First-principles data

PBEsol on HSE06 geometries gives an Ag-for-Hf substitution in m-HfO2 (charge 0, spin 1/2, about C1 symmetry, nucleus: O with 2 Hf at 2.07 to 2.10 Å and 1 O at 2.36 Å, with the most spin) an isotropic ¹⁷O hyperfine coupling a of -24.9 MHz, an axial ¹⁷O hyperfine coupling b (A∥ = a + 2b) of -92.4 MHz, a quadrupole coupling eQVzz/h of ¹⁷O of -9.75 MHz and a net spin on the atom (in its Voronoi cell) of 0.616 electrons.
LAK on r2SCAN geometries gives an O atom (bonded to 2 Ga; 3.69 Å from the defect) at interstitial H (charge +1; as a hydroxyl; nearest metals Ga at 2.3 Å, Ga at 2.5 Å, Ga at 2.5 Å, Ga at 2.7 Å and Ga at 3.2 Å) in amorphous In-Ga oxide (In:Ga = 1:5) (remark: such values missed their lab check; a learned potential made the glass) a quadrupole coupling C_Q of ¹⁷O of -6.42 MHz.
r2SCAN on r2SCAN+rVV10 geometries predicts that the adsorbed product of the step OH* + CF3COOH → O2CCF3* + H2O on rutile SnO2(110) hydroxylated to 4.7 terminal OH and 4.7 bridging OH per nm² (coverage 0.78 per nm²) (remark: the product may have lower forms) has a shift of the vacuum level by the adsorbate (relative to the adsorbate-free surface) of 0.45 eV.
DFT-r2SCAN gives a Be-for-Ga substitution complexed with interstitial F in wurtzite GaN (charge 0, C1 symmetry, atom: the defect's F, with 1 N and 1 Be as neighbours) an on-site force constant (stiffest axis, with all other atoms held) of 23.9 eV/Å², an on-site force constant (middle axis, with all other atoms held) of 6.25 eV/Å² and an on-site force constant (softest axis, with all other atoms held) of 2.63 eV/Å².
r2SCAN on HSE06 geometries predicts that a Mn-for-Zr substitution in monoclinic ZrO2 (space group P2_1/c) (charge -2, spin 5/2, about C1 symmetry, nucleus: O with 3 Zr at 2.10 to 2.19 Å and 1 Mn at 2.45 Å, 2.45 Å from the atom with the most spin) has a quadrupole coupling eQVzz/h of ¹⁷O of 1.30 MHz and a net spin on the atom (in its Voronoi cell) of 0.031 electrons.
DFT-r2SCAN gives SnO2 (P42/mnm) with V on 4.17% of the Sn sites (1.1×10²¹ cm⁻³) (periodic array of neutral dopants, at the undoped r2SCAN lattice, no spin-orbit coupling) (remark: not checked against measurements) a mean energy of the second-lowest minority-spin V d level in the conduction band (above the valence band edge) of 3.71 eV, a bottom of the second-lowest minority-spin V d level in the conduction band (above the valence band edge) of 3.52 eV, a top of the second-lowest minority-spin V d level in the conduction band (above the valence band edge) of 4.03 eV, a filling of the second-lowest minority-spin V d level in the conduction band of 0.0 % and a share on V of the second-lowest minority-spin V d level in the conduction band of 71 %.
PBEsol (partly with r2SCAN force constants) + T-matrix and Boltzmann transport gives a Cu-for-Zn substitution in wurtzite ZnO (charge +1, 2 unpaired electrons, no free-carrier scattering, 1e20 defects/cm³, averaged over directions) (remark: the same calculation in r2SCAN missed its lab check on dopants that give free carriers; the defect's scattering is probably a little low; leaves out scattering by the defect's spin or reorientation; the change in the bonds probably reaches beyond the atoms calculated; from a small supercell, whose images affect the defect strongly; sensitive to a small gap between the defect's levels) a lattice thermal conductivity at 200 K of 55.5 W/(m K), a lattice thermal conductivity at 400 K of 26.6 W/(m K) and a lattice thermal conductivity at 600 K of 16.7 W/(m K).
RPBE predicts that Ag at the Σ3 CSL twist boundary on the (110) plane of bcc Mo (1.19 solute atoms per nm²) (remark: the same calculation in r2SCAN missed its lab check) has a segregation energy from its most stable site in bulk Mo (negative if bound) (most stable site) of -0.29 eV.
PBEsol on rescaled r2SCAN geometries gives one H atom captured by the N monovacancy in tetragonal Ta4N3 (space group I4/mmm) (the lowest of the inequivalent N sites, H next to 6 Ta, including the vacancy's formation, H taken from H2 gas, removed N referred to the pure element) (remark: not checked against measurements; a site further from the vacancy may bind it more) a solution energy (without zero-point energy) of 1.73 eV and a solution energy (with zero-point energy from r2SCAN) of 1.78 eV.
RPBE//rev-vdW-DF2 gives the decomposition of SiBr2Cl2* to SiBr2Cl* and Cl* on the Sc/Si-terminated (010) surface of ScSi indexed with c < a < b (remark: it probably has a faster way to split; only an estimate, as no saddle converged; a reactant or product has no intact minimum) an energy of the transition state relative to the gas-phase reactant of -0.08 eV.
rev-vdW-DF2 gives an ordered monolayer of the carboxylic acid C5H10O2 (R-COOH → RCOO* + ½ H2, R = butyl) on adsorbate-free NiAl(110) (3.46 molecules per nm², 2 per cell) a number of gauche bonds in the tails of 0 per cell, a mean number of bonds to the surface of 2 per molecule and a mean bond length from the molecule's O to the surface's Al of 1.90 Å.
DFT-HSE06 gives Ta substituting for W in an isolated 2H-WSe2 monolayer biaxially stretched by 4% (remark: the spin is unsure; such sites, shapes and spins missed their lab check) a net spin moment (charge +1) of 2 μB.
r2SCAN+rVV10 predicts that an N atom (bonded to 2 C and Si, and to Cu of the surface) of intact adsorbed SiH3(NMe2) on Cu(111) (clean surface) (coverage 1.14 per nm²) has a bond length N-C of 1.47 Å, a bond length N-Si of 1.79 Å, a bond length N-Cu (to the surface) of 2.18 Å and a height above the adsorbate-free surface's top heavy atom of 2.3 Å.
harmonic transition-state theory on RPBE//rev-vdW-DF2 gives cleavage of MoCl4* into MoCl3* + Cl* on a tetragonal MoSi2(112) slab terminated by Si and pre-covered by 6.5 CH3 per nm² (1.24 nm² cell) (remark: the layer has a lower arrangement that the search missed; the surface itself rearranges; the layer rearranges into a higher form than its reference, and a lower one may exist; may include a further rebuilding of the surface; may be too fast, as any rise to the separated fragments isn't counted) a log10 of the reaction probability per collision from the gas (300 °C, if the layer doesn't block it) of -28.3.
r2SCAN+rVV10 gives layered hexagonal phase of GaN containing calcium at 8.33% and titanium at 8.33% of the cation sites, constrained to stay flat (clamped to the wurtzite phase's (0001) plane at -2% biaxial strain, one quasi-random Ga40Ca4Ti4N48 cell) (remark: not checked against measurements) an energy relative to the wurtzite film of 568.6 meV per formula unit.
r2SCAN with HSE06 band edges gives a Ta-for-Ba substitution in rhombohedral BaTiO3 (space group R3m) (in the growth that favours it most, with chemical potentials relative to the elements of -0.69 eV for Ta and -2.32 eV for Ba) (remark: not checked against measurements) a formation energy with Fermi level at valence band top (charge +3) of -6.75 eV and a formation energy with Fermi level in mid gap of -0.81 eV.
DFT-PBEsol predicts that the band of the symmetric Hf-N stretch of N bonded to two C and Hf (mixed with the rock of CH3 bonded to N; symmetric N-C stretch of CH3 bonded to N; one mode per cell) at the reacting site after the step O-H* + Hf(NMe2)4 → O-Hf(NMe2)3* + HNMe2 on (0001)-oriented β-Si3N4 with 6.0 OH and 6.0 NH surface species per nm² (1.5 nm² cell) (remark: such values missed their lab check in r2SCAN+rVV10; the product may have lower forms; less sure, as it couples to atoms that were held) has a harmonic wavenumber of 526 cm-1.
optB86b-vdW on r2SCAN geometries gives a La-for-W substitution in trigonal W2C (space group P-31m) (rich limits set by the pure elements or spontaneous vacancies, ignoring other compounds) (remark: not checked against measurements) a solution energy (W-rich, La from bulk La) of 2.96 eV and a solution energy (C-rich, La from bulk La) of 2.88 eV.
DFT-r2SCAN gives a Zn atom (bonded to 4 O; 2.74 Å from the defect) at interstitial H (charge -1; as H on metal; nearest metals Zn at 1.7 Å, Zn at 1.7 Å, Zn at 2.6 Å, Ga at 2.7 Å and Zn at 2.7 Å) in amorphous Ga-Zn oxide (Ga:Zn = 1:2) (remark: such values missed their lab check; a learned potential made the glass; usually not the lowest form at this charge) a quadrupole coupling C_Q of ⁶⁷Zn of 19.1 MHz and a field-gradient asymmetry η of 0.44.
ωB97M-V//ωB97X-D3(BJ) predicts that the gas-phase dissociation V(OH)(OEt)3 → V(OEt)3 + OH (remark: not checked against measurements) has a bond dissociation energy at 0 K of 3.86 eV.
ωB97X-D3(BJ) gives the NiCl2 + Al(C2H5)3 → Ni(C2H5)Cl + Al(C2H5)2Cl TS (ligand exchange, gas phase) (singlet path, step 2 of 2) a Ni-Cl distance (bond that the reaction breaks) of 2.22 Å, a Ni-Cl Mayer bond order (bond that the reaction breaks) of 0.58, a Al-C distance (bond that the reaction breaks) of 2.91 Å, a Al-C Mayer bond order (bond that the reaction breaks) of 0.09, a Ni-C distance (bond that the reaction forms) of 1.90 Å and a Ni-C Mayer bond order (bond that the reaction forms) of 0.96.
HSE06 on r2SCAN geometries gives an extra In atom in amorphous SiOₓ with x = 1.75 (charge 0, mean over cells' lowest sites) (remark: not checked against measurements; the glass is a bond-switching model) a solution energy (against a free In atom) of -0.14 eV.
DFT-PBEsol predicts that rhombohedral GeTe (space group R3m) (polar rhombohedral structure, in compression along [2-1-10], other stresses relaxed) (remark: past the first instability in r2SCAN) has a true compressive stress (at 14% compressive strain) of 11.0 GPa, a true compressive stress (at 14.8% compressive strain) of 11.8 GPa, a true compressive stress (at 15% compressive strain) of 11.8 GPa, a true compressive stress (at 15.2% compressive strain) of 11.6 GPa, a true compressive stress (at 15.5% compressive strain) of 10.5 GPa and a true compressive stress (at 16% compressive strain) of 9.54 GPa.
transition-state theory with Eckart tunneling on PW6B95-D3(BJ)//ωB97X-D3(BJ) predicts that the gas-phase protolysis Pt(MeCp)(CH3)Cl2 + HCl → Pt(MeCp)Cl3 + CH4 (remark: the same calculation in ωB97M-V missed its lab check on rates) has a log10 of the rate constant in cm³ molecule⁻¹ s⁻¹ (100 °C, high-pressure limit) of -35.8, a log10 of the rate constant in cm³ molecule⁻¹ s⁻¹ (200 °C, high-pressure limit) of -31.1, a log10 of the rate constant in cm³ molecule⁻¹ s⁻¹ (300 °C, high-pressure limit) of -28.0 and a log10 of the rate constant in cm³ molecule⁻¹ s⁻¹ (400 °C, high-pressure limit) of -25.8.
r2SCAN+rVV10//rev-vdW-DF2 gives the elementary step RhH(PF3)4* → Rh(PF3)4* + H* on O-covered Rh(111) with 7.6 preadsorbed O atoms per nm² (1.57 nm² cell) (remark: the same calculation in rev-vdW-DF2 missed its lab check on clean surfaces' barriers; an adsorbed state may be short-lived; it may split as it lands; the layer has a lower arrangement that the search missed; the search may have missed a lower arrangement of the layer; the slab's lower magnetic state isn't used) an activation barrier from the adsorbed reactant of 0.73 eV.
HISS gives an O vacancy near the interface of monoclinic ZrO2(001) on amorphous SiO2 (3.5 Å into the amorphous SiO2 from interface 2, at a site bonded to 2 Si) (remark: one site in one model; shallow levels aren't counted; a nearby site is lower; a lower state of another sort isn't counted; includes a wider rearrangement of the stack) a stable charge with the Fermi level at the VBM of monoclinic ZrO2 of 2 e and a stable charge with the Fermi level at the CBM of monoclinic ZrO2 of 0.00 e.
RPBE gives Ni on a lattice site complexed with a vacancy in fcc Pt (in the lowest form on its migration path) (remark: a rival form or path lies close; the same calculation in PBEsol missed its lab check) a lowest principal value of the elastic dipole (positive if it expands the crystal) of -15.6 eV, a middle principal value of the elastic dipole (positive if it expands the crystal) of -15.3 eV and a highest principal value of the elastic dipole (positive if it expands the crystal) of -15.3 eV.
DFT-r2SCAN predicts that a Be-for-Ga substitution complexed with an As monovacancy in zinc blende GaAs (net spin 1 μB at charge +1 and 0 μB at charge 0, in a metastable form at charge +1 and 0) (remark: one charge is never the lowest (negative U); one charge would lose its carrier to a band; such energies were too low in their lab check) has a vertical emission energy if radiative (electron capture at charge +1) of 0.38 eV and a vertical photoionization energy (hole release from charge +1) of 0.58 eV.
optB88-vdW on rev-vdW-DF2 geometries predicts that an ordered monolayer of the alcohol C10H5F17O (R-OH → RO* + ½ H2, R = 1H,1H,2H,2H-perfluorodecyl) on unmodified silver (111) (remark: this kind of calculation missed its lab check) has a packing density with the lowest energy per molecule (out of 2.32, 2.78 and 3.47) of 2.78 molecules/nm².
r2SCAN on r2SCAN+rVV10 geometries predicts that intact adsorbed SiMe3(NMe2) on Ru(0001) with one fcc-bound H atom per top-layer Ru atom (coverage 0.99 per nm²) has a work function with the adsorbate of 4.53 eV.
DFT-HSE06 gives a Ti-for-Si substitution complexed with interstitial F in 4H-SiC (space group P6_3mc) (4H polytype, charge 0, spin 1/2, on the quasi-cubic site of Si, about Cs symmetry) (remark: this charge is never the stable one) a net spin on all the C atoms of 0.16 electrons, a net spin on all the F atoms of 0.02 electrons, a net spin on all the Si atoms of 0.16 electrons and a net spin on all the Ti atoms of 0.66 electrons.
ωB97M-V//ωB97X-D3(BJ) predicts that the vapor-phase conversion of ReCl5 and SiH(CH3)3 into ReHCl4 and SiCl(CH3)3 by exchange of ligands (remark: not checked against measurements; strong spin-orbit coupling is left out) has an activation enthalpy at 298 K (from separated reactants, triplet path) of 5.2 kJ/mol.